DFT results

| crystal | case | functional | remark | result |
|---|---|---|---|---|
| clean Mo(110) surface | reaction C4H10O3P* → C4H9* + HO3P* at a full inhibitor layer of butylphosphonic acid (bound by BuPO3H2 → PC4H10O3* + ½ H2; 5.9 per nm²), 1.54 nm² of surface per supercell | r2SCAN+rVV10 | a structure isn't fully relaxed; other bonds change too | Bader charge of the reacting Mo atom at the transition state 0.69 e; Bader charge of the reacting C atom at the transition state -0.21 e; Bader charge of the reacting P atom at the transition state 2.33 e |
| clean W(110) surface | reaction Mo(NtBu)2(NMe2)2 → Mo(NtBu)2(NMe2)* + NMe2* (Mo(NtBu)2(NMe2)2 = bis(tert-butylimido)bis(dimethylamido)molybdenum), 1.48 nm² of surface per supercell | r2SCAN+rVV10 | the saddle may be that of another motion | Bader charge of the reacting Mo atom at the transition state 1.30 e; Bader charge of the reacting N atom at the transition state -1.16 e |